DFT results

[r²SCAN] Cu at the Σ9 (221)[1-10] symmetric tilt grain boundary in fcc Al, interstitial, 4.18 solute atoms per nm² (remark: the solute changed the boundary's structure): smallest distance between an copper atom and any aluminum atom = 2.44 Å, min. Cu-Cu interatomic distance, d_min = 2.82 Å, grain boundary expansion relative to the clean boundary, measured along the boundary normal = 0.30 Å